Q: What does PET-OMAD-S+D3(BJ) (machine-learned potential) give for tetragonal Ba3SnS5 (I4/mcm) (+1% equibiaxial strain in (001))?
A: The volume is 26.6 Å³/atom.

Task: estimate the MACE-MPA-0+D3(BJ) (machine-learned potential) result for trigonal GaAlNP (P3m1) (-2% uniaxial strain parallel to [11-20]).
Answer: energy relative to the unstrained cell 2.038 meV/atom and uniaxial stress, positive in tension -2.124 GPa

Task: estimate the PET-OMat-S (machine-learned potential) result for rhombohedral BaSnPCl (R3m).
Answer: elastic constant C44 4.15 GPa, Poisson's ratio (Hill average) 0.233, longitudinal speed of sound in a polycrystal 2.357 km/s, transverse speed of sound in a polycrystal 1.390 km/s and elastic Debye temperature 141.5 K

Task: estimate the DFT (PBE) result for rhombohedral ScBiFe2O6 (R3) (+4.5% equibiaxial strain in (0001)) (remark: doubtful: the run may have ended in a false, metastable or unconverged electronic or spin state).
Answer: net moment 0.98 μB/atom